Simulation summary

According to PBEsol, Na2ScCl5 (P4/mmm) (remark: doubtful) has an electron band mass of 2.98 m_e.

According to r²SCAN, NaTlSeS2 (Cc) has an electron band mass of 0.39 m_e.

According to MS0, Be3Hg2ZnTe6 (P3m1) has an electron band mass of 0.10 m_e.

According to LDA, MgCd3Se2Te2 (Amm2) has an electron band mass of 0.08 m_e.

According to MS1, MgGa2Te2Se2 (C2) has an electron band mass of 0.21 m_e.

At the GAM level, Cs3AsO4 (P63) shows an electron band mass of 0.63 m_e.

At the PBEsol level, Sr2AuP (Fm-3m) shows an electron band mass of 0.13 m_e.

According to r²SCAN, CdGaSbSe (R3m) has an electron band mass of 0.05 m_e.

According to mBJ, Al5P4As (I-4) (remark: doubtful) has an electron band mass of 0.36 m_e.

According to vdW-DF3-opt2, scandium aluminate (R3c) has an electron band mass of 2.77 m_e.

According to PBEsol, SrZrF6 (Fm-3m) (remark: doubtful) has an electron band mass of 3.11 m_e.

According to r²SCAN, ordered SnS0.25Se1.75 (P3m1) has an electron band mass of 0.35 m_e.